Simulation summary

- Sr2AgZn4Ga3 [P-4m2]: r²SCAN interband ε2 (0.5 eV) 86, interband ε2 (0.75 eV) 43, interband ε2 (1 eV) 30, interband ε2 (1.25 eV) 22, interband ε2 (1.5 eV) 20, interband ε2 (2 eV) 19
- BLiO$_5$V$_2$ [P2$_1$/c]: r²SCAN+U energy above hull 2 meV/atom, density 3.96 g/cm³
- BaCa$_4$Zn$_2$ [Cmmm]: r²SCAN width of hyperbolic range 0.00 eV, mean interband ε2 from 800 to 2500 nm 34
- AuBaSn [Imm2]: r²SCAN states at the Fermi level 0.27 per eV per atom
- BrCl$_6$Rb$_3$ [Pbam]: r²SCAN+rVV10 field gradient Vzz (Br) -105 ×10²¹ V/m², field gradient's asymmetry (Br) 0.09, quadrupole coupling size (Br) 787 MHz, highest NQR line (Br) 394 MHz
- AlAuCaGa [Cmc2$_1$]: r²SCAN (remark: metallic, and in good metals electrons carry most of the heat) bulk over shear modulus 1.63, longitudinal sound speed 4.47 km/s, transverse sound speed 2.60 km/s, mean sound speed 2.88 km/s, Debye temperature 318 K, minimum lattice thermal conductivity 0.74 W/(m K)
- BiLiO$_4$Zn [Imma]: r²SCAN hole mass (along a) 0.74 m_e, hole mass (along c) 14 m_e, hole mass (along b) 20 m_e
- B$_4$Cr$_3$Si [Pmmm]: r²SCAN log moment slope with log volume 2.51, hydrostatic bulk modulus 271 GPa